Calculated properties

Task: estimate the r²SCAN+rVV10 result for monoclinic Cu₂HgSe₂SnTe₂ (space group C2).
Answer: net magnetic moment 0.0 μB/atom

Task: estimate the vdW-DF-cx result for RhTe (space group P4/nmm).
Answer: net magnetic moment 0.0 μB/atom

Q: What does DFT-r2SCAN give for MnFeCo6 (space group P4/mmm)?
A: The net magnetic moment is 2.2 μB/atom.

Task: estimate the DFT-r2SCAN result for trigonal C₃Mg₂MnN₆ (space group P3̄m1).
Answer: net magnetic moment 0.0 μB/atom

Q: What does DFT-r2SCAN give for tetragonal intermetallic Li₃Mn₃Sn₂ (space group P4mm) (remark: the magnetic order is undecided)?
A: The net magnetic moment is 0.5 μB/atom.

Task: estimate the DFT-r2SCAN result for hexagonal intermetallic LaCu₂Al₃ (space group P6/mmm).
Answer: net magnetic moment 0.0 μB/atom

Task: estimate the r²SCAN+rVV10 result for orthorhombic ordered In₀.₅Ga₀.₅P (space group Pmn2₁).
Answer: net magnetic moment 0.0 μB/atom

Q: What does DFT-r2SCAN give for CdIn2GeN4 (space group I-4)?
A: The net magnetic moment is 0.0 μB/atom.